When Au diffusing interstitially in bixbyite yttrium oxide (path: the lowest for long-range travel, charge +1) is calculated with PBEsol (remark: not checked against measurements), the diffusion barrier is 0.65 eV, the migration volume (positive if pressure raises the barrier) is -1.2 Å3, the biaxial strain sensitivity of the activation energy for migration, (001) plane, tension positive, signed minimum over orientations is -17 meV/%, the maximum ∂Em/∂ε_biax over orientations, (001) plane, tensile strain positive is 39 meV/%, the smallest signed change in migration barrier per unit tensile strain over all orientations, uniaxial stress along [110] is -23 meV/% and the (∂Em/∂ε)_max over orientations, uniaxial stress along [110], tension positive is 35 meV/%. When the Ru-C pair (Ru on Mo's site and interstitial C) in Mo (Im-3m) (108-site supercell, 2.11 Å apart, sharing 4 host neighbours, C beside 5 Mo) is calculated with PBEsol on rescaled r2SCAN geometries (remark: not checked against measurements; may not be converged with the k-mesh), the binding energy (positive for attraction) is -0.031 eV. When an ordered monolayer of the phosphonic acid C12H24F3O3P (R-PO(OH)2 → RPO3H* + ½ H2, R = 12,12,12-trifluorododecyl) on Cu(100) (clean surface) is calculated with r2SCAN+rVV10 on rev-vdW-DF2 geometries (remark: this kind of calculation missed its lab check), the coverage Γ of lowest E per molecule (tested at 3.16, 3.94 and 4.51) is 4.51 molecules/nm². When a Ge atom (bonded to 1 O at 1.82 Å and 2 Ge at 2.44 to 2.47 Å; 2.0 Å from the defect's centre; 0.8 Å into the Ge from the interface) at interstitial H (charge -1; 1.0 Å into the amorphous GeO2 from the interface) in a stack of Ge(001) with an overlayer of GeO2 is calculated with HSE06 ΔSCF (remark: atoms' shifts narrowly missed their lab check; one small model of the interface; includes a wider rearrangement of the stack; atoms move off their sites; the H stays a proton, with its electrons on the stack's own atoms), the defect-induced shift in the Ge 2p binding energy of the same atom is -1.77 eV. We ran r2SCAN on a nearest-neighbor N_C–N_C pair in 4H-silicon carbide (in its lowest form at each charge) (remark: the pair may not be bound; not checked against measurements) and found that its relaxation volume in charge state +2 with the Fermi level at the valence band maximum is -5.0 Å3, its Ω_rel for q = +2 with EF at the conduction-band minimum is -4.3 Å3, its strain derivative of the defect formation energy, dE_f/dε, for biaxial tension in the (001) plane, q = +2, EF at the VBM is 51 meV/%, its lowest slope of formation energy vs. tensile strain among defect orientations, uniaxial stress along [100], charge +2, Fermi level at the valence band maximum is 17 meV/% and its max. dE_f/dε over orientations (uniaxial stress ∥ [100], tensile ε > 0, q = +2, EF = E_VBM) is 22 meV/%. We ran LDA on perovskite BaTiO3 with 2 La for Ba and 2 Sc for Ti in 8 formula units (one quasi-random cell, stress-free, space group Cm, pseudocubic axes a ≤ b ≤ c) (remark: not checked against measurements; includes local shifts around the defects) and found that its avg. Ti polar shift ∥ a is 0.069 Å, its mean Ti polar displacement along the b axis is 0.085 Å and its average polar displacement of Ti along c is 0.085 Å. When the Ti-H pair (Ti on Ir's site and interstitial H) in Ir (Fm-3m) (108-site supercell, 4.30 Å apart, sharing 1 host neighbour, H beside 6 Ir) is calculated with PBEsol on rescaled r2SCAN geometries (remark: not checked against measurements), the binding energy (positive for attraction) is 0.035 eV. When an O atom (bonded to 1 Ga and 3 Zn; 3.49 Å from the defect) at interstitial H (charge -1; as a hydroxyl; nearest metals Zn at 2.5 Å, Zn at 2.5 Å, Zn at 2.8 Å, Zn at 2.9 Å and Ga at 3.0 Å) in a-Ga-Zn-O (cation ratio Ga:Zn = 1:5) is calculated with r2SCAN (remark: such values missed their lab check; a learned potential made the glass; metals trap two of the electrons, and in HSE06 such forms are almost never as stable as charge +1; includes a lasting rearrangement of the glass; the sign means little, as η is near 1), the NQCC C_Q for ¹⁷O is -1.69 MHz and the quadrupolar asymmetry is 0.93. When S on O's site next to Y on Hf's site in monoclinic HfO2 (P21/c) (charge -1, on the O site with 3 Hf at 2.04 to 2.14 Å, atom: Y with 6 O at 2.16 to 2.36 Å and 1 S at 2.67 Å, part of the defect) is calculated with PBEsol ΔSCF on r2SCAN geometries (remark: such values missed their lab check, which had only other elements), the Y 3d BE shift referenced to the yttrium-on-hafnium defect with charge -1 is 0.06 eV. We ran rev-vdW-DF2 on C2H5 adsorbed on Ru(0001) precovered with 5.9 Cl per nm² (1.02 nm² cell) and found that its net adsorbate charge (Bader partitioning of the electron density) is -0.16 e, its work function shift upon adsorption is -0.07 eV and its largest harmonic frequency of the adsorbed species is 3036 cm-1. When the product complex of the gas-phase protolysis Hf(N(CH3)2)4 + (CH3)3CNH2 → Hf((CH3)3CNH)(N(CH3)2)3 + HN(CH3)2 (singlet) is calculated with ωB97X-D3(BJ), the length of the Hf–N bond that is cleaved in the reaction is 2.52 Å, the Hf-N Mayer bond order (bond broken by the reaction) is 0.27, the length of the H–N bond that is cleaved in the reaction is 3.09 Å, the H-N Mayer bond order (bond broken by the reaction) is 0.00, the Hf-N bond distance (bond that forms during the reaction) is 2.08 Å and the Mayer bond order (MBO) of the Hf–N bond created during the reaction is 1.02. When one Sr atom on free-standing monolayer 1H-TaS2 with one Ta vacancy is calculated with RPBE on rev-vdW-DF2 geometries (remark: the same calculation in r2SCAN+rVV10 missed its lab check), the energy at the through-sheet saddle point with respect to an adatom on the defect-free sheet is 0.23 eV. We ran r2SCAN on a periodically ordered alloy containing 1 Zn_Ge per 16 Ge lattice sites in germanium (Fd-3m) (neutral Ge15Zn cell of symmetry F-43m, in tension along [111], other stresses relaxed) and found that its σ_true (tension, ε = 1%) is 1.16 GPa, its σ_true (tension, ε = 2.5%) is 2.72 GPa, its σ_true (tension, ε = 5%) is 5.14 GPa, its σ_true (tension, ε = 7.5%) is 7.56 GPa, its σ_true (tension, ε = 10%) is 9.85 GPa and its σ_true (tension, ε = 12.5%) is 11.7 GPa. We ran HSE06 on In replacing Hf near the interface of an amorphous HfO2 layer on amorphous InGaZn4O7 (2.6 Å into the amorphous HfO2 from interface 1, at a site bonded to 7 O) (remark: one site in one model; includes a wider rearrangement of the stack; involves a charge at which the stack's own anions bond to each other; this method missed its lab check; includes rebonding) and found that its offset ΔQ of the potential energy minima in the configuration coordinate diagram, +1/-1 is 13.1 amu^½ Å. We ran TASK on a Ga dangling bond with As, As, O back bonds plus an extra S, near the interface of Al2O3 and cation-terminated In0.5Ga0.5As(001) (0.4 Å into the In0.5Ga0.5As from interface 1, the upper cation-terminated (001) face of In0.5Ga0.5As against Al2O3) (remark: one site in one model; one charge is only metastable; a lower structure may be missing; the passivant also bonds to other atoms; the same calculation in HSE06 missed its lab check) and found that its trap energy ET − EV for the 0/-1 transition, with respect to the In0.5Ga0.5As valence band is -0.42 eV. We ran r2SCAN on an O atom (bonded to 1 In and 2 Zn; 2.71 Å from the defect) at interstitial H (charge -1; as a hydroxyl; nearest metals Ga at 2.5 Å, In at 2.7 Å, In at 3.0 Å, Ga at 3.1 Å and Zn at 3.1 Å) in amorphous In-Ga-Zn-O (In:Ga:Zn = 1:2:1) (remark: such values missed their lab check; a learned potential made the glass; it may ionize in a larger cell; metals trap two of the electrons, and in HSE06 such forms are almost never as stable as charge +1) and found that its NQCC C_Q for ¹⁷O is 5.39 MHz and its quadrupolar asymmetry is 0.40. We ran scalar-relativistic r2SCAN on a single gas-phase pair of neutral Re and Os atoms (lowest electronic state found, positive if the Os end is positive) and found that its μ at 0.45 Å separation is -0.35 D, its μ at 0.5 Å separation is -0.25 D, its μ at 0.6 Å separation is -0.89 D, its μ at 0.7 Å separation is 0.02 D, its μ at 0.8 Å separation is -1.55 D and its μ at 0.9 Å separation is -0.92 D. We ran PBE0-D3(BJ)//ωB97X-D3(BJ) on an intermediate of the gas-phase ligand exchange Ti(CH3)2Cl2 + Al(CH3)3 → Ti(CH3)3Cl + Al(CH3)2Cl (singlet, with both the old and the new bonds) (remark: not checked against measurements) and found that its relative enthalpy at 298 K (vs. separated reactants) is -33.7 kJ/mol. We ran PBE0-D3(BJ)/SMD//B3LYP-D4 with 12 explicit outer waters on the formation of [V(C2H6O7P2)(H2O)4]⁺ from [V(H2O)6]³⁺ and C2H6O7P2²⁻ in aqueous solution with release of 2 H2O (ligand, in any protonation state: 1-hydroxyethane-1,1-diphosphonate) (remark: the same calculation in ωB97M-V/SMD missed its lab check; the method's mean absolute error on like measurements is 3.3 log units) and found that its log₁₀ K_bind (25 °C) is 10.6. We ran LDA on PBEsol geometries on randomly distributed Si vacancies in vanadium disilicide (P6_222) (5.8 per 100 lattice sites, or 9% of the Si sites, begun with parallel moments) and found that its average local moment magnitude is 0.00 μ_B and its largest absolute magnetic moment on any atom is 0.00 μ_B. When the aqueous [Ba(C4H5O6)(H2O)8]⁺ ion (tricapped trigonal prismatic, singlet, ligand bound by 1 carboxyl O, protonated at alcohol O ×2 and carboxyl O; ligand, in any protonation state: L-tartrate) is calculated with B3LYP-D4/C-PCM with 12 explicit outer waters, the average bond distance between Ba and the carboxyl O of the ligand is 2.813 Å, the mean barium–oxygen distance for inner-sphere water ligands is 2.907 Å, the number of solute–H···OH₂ hydrogen bonds to the outer waters is 13 and the number of solute–outer water hydrogen bonds with the solute as acceptor is 8. When gaseous Mn(OH)(hfac) (name: (hexafluoroacetylacetonato)(hydroxo)manganese) is calculated with G0W0@ωB97X-D3(BJ)//ωB97X-D3(BJ) (remark: not checked against measurements), the vertical ionization energy from occupied level 37 (counted from the HOMO, degenerate levels as one) is 29.6 eV, the vertical ionization energy from occupied level 38 (counted from the HOMO, degenerate levels as one) is 33.2 eV and the vertical ionization energy from occupied level 39 (counted from the HOMO, degenerate levels as one) is 38.6 eV. We ran rev-vdW-DF2 on r2SCAN+rVV10 geometries on the reaction Ti-O + NH3 → Ti-NH2 + H-O of one molecule with one Ti-O bond in vitreous TiSi2O6 (mean over 3 typical bonds) (remark: barely checked against measurements; a learned potential made the glass; probably about 0.2 eV too low, to judge by coupled cluster on molecules; the search is unsure in glasses with a metal; at some sites the attacked bond doesn't fully break; at some sites a higher saddle may lie on the way) and found that its transition-state energy relative to the gas-phase molecule and pristine glass is 1.16 eV. When substitutional La on the W site in amorphous W39Si23N38 (mean over sites) is calculated with PBEsol on r2SCAN geometries (remark: not checked against measurements; a learned potential made the glass), the ΔE_sub, reference: bulk La, bulk W is -0.20 eV.